DFT results

compound & space group & method & result & experiment \\
\hline
scandium aluminate & R3c & r2SCAN, of the electrons alone, at long wavelengths & index of refraction (n) 1.976; n$_{max}$ − n$_{min}$ 0.058 & - \\
gallium oxyhydroxide & R3m & r2SCAN, of the electrons alone & index of refraction (n) 1.810; n$_{max}$ − n$_{min}$ 0.043 & GaO(OH) (orthorhombic, Pnma): refractive index 1.84 \\
ZSM-22-type SiO$_{2}$ (TON) with 12 CH$_{2}$ linkages & - & the DFT code (rVV10) & index of refraction (n) 1.625; static dielectric constant (k value) 3.96; density (calc.) 1.69 g/cm3 & - \\
Mg-based ZIF bearing F at ring positions 2, 4 and 5 & - & PBE-D4 & index of refraction (n) 1.256; static dielectric constant (k value) 1.87; density (calc.) 1.03 g/cm3 & - \\
Zn-based ZIF bearing Br at ring positions 2, 4 and 5 & - & PBE-D3 & index of refraction (n) 1.537; static dielectric constant (k value) 2.70; diameter of the largest included sphere (D$_{i}$) 9.49 Å & - \\
Cd-based ZIF bearing F at ring positions 2, 4 and 5 & - & the DFT code (rVV10) & index of refraction (n) 1.260; static dielectric constant (k value) 2.00; density (calc.) 1.16 g/cm3 & - \\